First-principles data

C22H18Cl2N2Pd (P-1) / r2SCAN+rVV10 / 2p orbital population per N atom (occupied states) 3.5 / mean energy of the filled nitrogen 2p states measured from the valence band edge -5.54 eV / 1s orbital population per H atom (occupied states) 0.7 / mean energy of the filled hydrogen 1s states measured from the valence band edge -6.01 eV / 4d orbital population per Pd atom (occupied states) 8.7 / mean energy of the filled palladium 4d states measured from the valence band edge -1.59 eV